{"compound": "MgZn4Se4Te", "space_group": "Imm2", "system": "(010) surface, 4.1 Å film", "method": "HSE06", "computed smallest direct gap [eV]": 2.942}
{"compound": "ThCr2Si2-type LaCo2P2(1 0 1)", "space_group": "#139", "system": "3.5 Å slab", "method": "PBEsol", "density of states within about 0.2 eV of the Fermi level [states/eV per atom]": 0.939, "spin polarisation near the Fermi level [%]": -36.52, "largest spin moment on one atom [μB]": 0.290}
{"compound": "Y4PtAl3", "space_group": "Pmm2", "system": "neutral Y vacancy (next to 6 Al and 1 Pt), 32-atom cell, from the pure elements", "method": "r2SCAN-L", "remark": "doubtful: it includes the strain energy of another functional's geometry", "defect formation energy [eV]": 2.68}
{"compound": "α-silver aluminate", "system": "substitutional Hg impurity at the Al site (HgAl), on 1 of 7 sublattice sites", "method": "r2SCAN", "lattice constant a [Å]": 2.955, "lattice constant c [Å]": 18.44, "mean distance from the doped site to its 6 nearest neighbours [Å]": 2.230, "change in volume per atom [%]": 5.519}
{"compound": "Ag6Cu", "space_group": "R-3", "system": "(10-11) surface, 14.2 Å film", "method": "PET-OMAD-S (machine-learned potential)", "surface energy [J/m²]": 1.29}
{"compound": "Sr2BiSbV2O10", "space_group": "#1", "method": "HSE06", "energy of formation [eV per atom]": -2.43}
{"compound": "Ge4Si11C", "space_group": "#6", "system": "neutral Si vacancy defect (VSi) (site 6 of 11), 32-atom cell, chemical potentials of the pure elements", "method": "optB86b-vdW", "remark": "doubtful: it includes the strain energy of another functional's geometry", "defect formation energy [eV]": 1.40}
{"compound": "ordered Cd0.2Hg0.8Te", "space_group": "#8", "system": "substitutional In impurity at the Hg site (InHg) (site 2 of 2), on 1 of 12 sublattice sites", "method": "r2SCAN", "lattice constant a [Å]": 8.008, "lattice constant b [Å]": 23.38, "lattice constant c [Å]": 4.653, "mean distance from the doped site to its 4 nearest neighbours [Å]": 2.849, "change in volume per atom [%]": 1.105}
{"compound": "PtSi4P4", "space_group": "#1", "system": "substitutional B impurity at the Si site (BSi) (site 4 of 4), on 1 of 16 sublattice sites", "method": "r2SCAN", "lattice constant a [Å]": 5.067, "lattice constant b [Å]": 5.909, "lattice constant c [Å]": 6.080, "mean distance from the doped site to its 4 nearest neighbours [Å]": 2.085, "change in volume per atom [%]": -2.351}
{"compound": "La3IrNi2Zn3(10-10)", "space_group": "#189", "system": "6.2 Å slab", "method": "r2SCAN", "work function [eV]": 2.65}
{"compound": "ScZr2Co(1 1 0)", "space_group": "#62", "system": "7.6 Å slab", "method": "PBEsol", "surface energy [J/m²]": 1.77}
{"compound": "ordered Mg0.2Hg0.8Te", "space_group": "#8", "method": "r2SCAN", "lattice constant a [Å]": 15.35, "lattice constant b [Å]": 4.644, "lattice constant c [Å]": 11.33}
{"compound": "In10Sn4Bi", "space_group": "#87", "system": "substitutional Ag impurity at the In site (AgIn) (8-fold site), on 1 of 20 sublattice sites", "method": "r2SCAN", "density of states within about 0.4 eV of the Fermi level [states/eV per atom]": 0.356}
{"compound": "BaCaAs2", "space_group": "P-6m2", "system": "(11-20) surface, 9.4 Å film", "method": "HISS+SOC", "computed band gap [eV]": 0.45}
{"compound": "zirconia", "system": "(110) thin film, approximately 7 Å thick", "method": "r2SCAN", "ionization potential [eV]": 5.95}
{"compound": "Cu2ZnGeS2Se2", "space_group": "Pmn21", "system": "(110) surface, 10.0 Å film", "method": "HSE12s", "electron affinity [eV]": 3.51}
{"compound": "Sr3Ti2O6(1 0 1)", "space_group": "#139", "system": "11.5 Å slab", "method": "AM05", "remark": "doubtful: it includes the strain energy of another functional's geometry", "surface energy [J/m²]": 1.01}
{"compound": "In4NAs3", "space_group": "#115", "method": "r2SCAN", "lattice constant a [Å]": 4.136, "lattice constant c [Å]": 11.53}
{"compound": "Rb2Sn2O3", "space_group": "R-3m", "method": "LDA", "computed widest gap near the Fermi level [eV]": 1.067, "computed gap between filled and empty levels [eV]": 1.067}
{"compound": "BaYCuNiO5", "space_group": "#99", "system": "substitutional Fe impurity at the Cu site (FeCu), on 1 of 4 sublattice sites", "method": "r2SCAN+rVV10", "density of states within about 0.4 eV of the Fermi level [states/eV per atom]": 0.192, "spin polarisation near the Fermi level [%]": 72.17, "net spin moment of the cell [μB]": 9, "largest spin moment on one atom [μB]": 3.572}
{"compound": "Ni3Cu2Ga(1 0 0)", "space_group": "#65", "system": "11.0 Å slab", "method": "MACE-MPA-0 (machine-learned potential)", "surface energy [J/m²]": 1.74}
{"compound": "Hf2WIrO8", "space_group": "#65", "method": "GAM", "remark": "doubtful", "largest spin moment on one atom [μB]": 0.197}
{"compound": "Ti2TaZn(1 1 0)", "space_group": "#123", "system": "9.1 Å slab", "method": "BEEF-vdW", "remark": "doubtful: the cells may differ in a second way, such as a distortion that only some of them made, so their differences needn't come from the stated change", "work function [eV]": 4.44}
{"compound": "HfCrP", "system": "(001) thin film, roughly 8 Å in thickness, outermost Hf sites occupied by Zr", "method": "PBEsol", "work function [eV]": 3.84}